Calculated properties

formula & symmetry & system & theory & result \\
\hline
orthorhombic Hg$_{2}$Cd$_{3}$Se$_{4}$Te & Imm2 & - & r2SCAN meta-GGA & longest distance from Cd to its first shell of neighbours 2.809 Å \\
orthorhombic Cd$_{4}$MgHgSe$_{4}$Te$_{2}$ & Pmm2 & under 4.5 GPa pressure & HSE06 hybrid DFT & longest distance from Cd to its first shell of neighbours 2.741 Å; change in volume -7.838 % \\
triclinic barium copper cadmium telluride Ba$_{2}$Cu$_{2}$Cd$_{2}$Te$_{5}$ & P1 & - & HSE06 hybrid DFT & longest distance from Cd to its first shell of neighbours 3.115 Å \\
monoclinic cadmium nitride CdN$_{3}$ & P2$_{1}$/c & under 8 GPa pressure & HSE06+D3 & longest distance from Cd to its first shell of neighbours 2.952 Å; change in volume -16.05 % \\
CdAl4SbAs3Se & Pm & +0.75% biaxial strain in the (100) plane & HSE06 hybrid DFT & longest distance from Cd to its first shell of neighbours 2.760 Å; strain normal to the (100) plane -0.454 % \\
monoclinic magnesium cadmium telluride MgCd$_{2}$Te$_{3}$ & Cc & +1% axial strain in the [010] direction & HSE06 hybrid DFT & longest distance from Cd to its first shell of neighbours 2.850 Å; mean transverse strain -0.334 % \\
monoclinic cadmium aluminum oxide CdAl$_{2}$O$_{4}$ & P2$_{1}$/m & biaxial ε$_{∥}$ = -1%, (001) plane & r2SCAN meta-GGA & longest distance from Cd to its first shell of neighbours 2.520 Å; strain normal to the (001) plane 0.674 % \\
monoclinic Ag$_{10}$AlCd intermetallic & C2/m & biaxial ε$_{∥}$ = -0.75%, (010) plane & r2SCAN meta-GGA & longest distance from Cd to its first shell of neighbours 2.978 Å; strain normal to the (010) plane 0.814 % \\